| formula | symmetry | method | Y 4d orbital occupancy per atom | centroid of the occupied Y 4d PDOS (EF = 0) [eV] | Ir 5d orbital occupancy per atom | centroid of the occupied Ir 5d PDOS (EF = 0) [eV] |
|---|---|---|---|---|---|---|
| orthorhombic YMg5Ir | Cmcm | r2SCAN | 2.5 | -2.14 | 8.6 | -2.45 |